Calculated properties

| Compound | Space group | System | Method | Remark | Result |
|---|---|---|---|---|---|
| gas-phase reaction [Sr(NEt2)2]2 → 2 Sr(NEt2)2 | - | - | ωB97M-V//PBE0-D3(BJ) | not checked against measurements | ΔrG (700 K, 1 bar) 72 kJ/mol |
| *(CH3)3CNH2 → *(CH3)3CNH + *H on C6H6*-precovered Mo(110), 1.7 C6H6* nm⁻² | - | in-plane cell area 1.75 nm² | rev-vdW-DF2 | this method missed its lab check on clean surfaces' barriers; any barrier to entering the layer is left out | saddle-point energy with respect to the gaseous reactant -0.43 eV |
| bare wurtzite ZnO(10-10) | - | O atom (bonded to Mo, and to Zn of the surface) of intact adsorbed MoO2Cl2, coverage 0.75 per nm² | r2SCAN on r2SCAN+rVV10 geometries | partly dissociated, with a bond stretched by over 18%; at best metastable, as a reacted form is lower; less sure, as electrons probably drifted into a level that the hole pulls down | Bader charge on O in the core-hole state, including the charge of the hole -0.63 e; screening electrons gained by the adsorbate with the core hole (Bader count, which overstates charge transfer) 0.35 |
| clean Ge(100)-p(2×2) buckled-dimer surface after addition of 12.5 Cl atoms per nm² | - | recoil ejection of GeCl2 from the surface, COM kick to GeCl2 along the outward normal, 2 Ge-Ge bonds to slab, group's Ge at depth 1.46 Å from topmost atom, A_cell = 1.28 nm², T = 0 K | r²SCAN | Bader's method divides the host's own bonds unreliably | net Bader charge of the kicked germanium atom prior to recoil 0.97 e; mean Bader charge ⟨q_Ge⟩ of its bonding partners before the recoil 0.71 e |
| (La, Ga) co-substituted perovskite BaTiO3 (1 La on Ba sites and 1 Ga on Ti sites per 8 formula units) | - | one stress-free SQS supercell, R3m symmetry, apc ≤ bpc ≤ cpc | LDA | not checked against measurements | lattice constant a 3.931 Å; b lattice parameter 3.931 Å; c-axis length 3.931 Å; volume per formula unit 60.73 Å3; mean interoctahedral B–X–B bond angle 175.5 °; largest cell-angle deviation Δθ_max from 90° 0.1 ° |
| c-boron nitride | - | C_{B}-C_{B}, charge -1, spin 1/2, about C1 symmetry, nucleus: B with 4 N at 1.53 to 1.56 Å, 2.5 Å from the atom with the most spin | DD-PBE0 on HSE06 geometries | this charge is never the stable one | isotropic hyperfine parameter a for ¹¹B 16.7 MHz; A_dip(¹¹B) (A∥ = A_iso + 2A_dip) 1.73 MHz; Voronoi spin population of the atom 0.013 electrons |
| α-quartz GeO2 | P3121 | vacancy of Ge next to a vacancy of O, charge -2 | r²SCAN | such values missed their lab check; an unsure alignment | O 1s binding energy shift from the defect-free crystal in the initial-state approximation, for one atom 4.8 Å from the defect centre (lower value of 2 site types at this distance) -3.28 eV; initial-state chemical shift of the oxygen 1s binding energy, referenced to the perfect lattice, for the atom with the higher value of 2 distinct kinds lying 4.8 Å from the centre of the defect -1.83 eV; initial-state chemical shift of the oxygen 1s binding energy for one atom 5.3 Å from the centre of the defect, referenced to the perfect lattice -0.81 eV; initial-state chemical shift of the germanium 2p binding energy for one atom 5.3 Å from the centre of the defect, referenced to the perfect lattice -0.91 eV; initial-state chemical shift of the germanium 2p binding energy for one atom 5.8 Å from the centre of the defect, referenced to the perfect lattice -1.02 eV; initial-state chemical shift of the oxygen 1s binding energy for one atom 6.3 Å from the centre of the defect, referenced to the perfect lattice -1.39 eV |
| CaF2(111) facet | - | reaction Ca(PMe3)* + 2 F* → Ca vacancy + CaF2(PMe3)(g) at a top Ca atom (originally bonded to 7 F), surface area of 1.52 nm² per cell | RPBE//r2SCAN+rVV10 | not checked against measurements | desorption energy of the volatile etch product 4.19 eV |